First-principles data

CaLaMn₄As₄ (space group P4/mmm) by HSE06 -> net moment 1.83 μB per atom
Ti₂Ta₂CoAl₇ (space group Imm2), -0.5% equibiaxial strain in (001) by PBEsol -> net moment 0.04 μB per atom
IrNi (space group I4₁/amd) by PBEsol -> density of states within about 0.2 eV of the Fermi level 1.081 states/eV per atom, mean Fermi velocity 3.504 10⁵ m/s, shear modulus (Hill average) 149.6 GPa, Young's modulus (Hill average) 387.5 GPa, elastic constant C11 433.9 GPa, elastic constant C12 259.0 GPa
TaW₃S₈ (space group P6̄m2) by LDA -> calculated band gap 0.00 eV
Pu₂SOH₂ (space group P4̄m2) by SevenNet-l3i5 (machine-learned potential) (remark: without LO-TO splitting) -> top optical phonon 1027 cm⁻¹
ordered ScGa₂Al₀.₅In₀.₅O₆ (space group C2), uniaxial strain ε = -1% along [100] by PBEsol (remark: doubtful) -> hole mass (harmonic mean over directions) 2.401 m_e
Li₂MnCl₄ (space group I4̄2m), +0.8% equibiaxial strain in (001) by MACE-MPA-0 (machine-learned potential) -> energy relative to the unstrained cell 0.129 meV/atom, mean in-plane stress, positive in tension 0.099 GPa
C₂₈H₂₂O₂S₄ (space group P2₁/c), 1 GPa by rVV10 (remark: without LO-TO splitting) -> top optical phonon 3167 cm⁻¹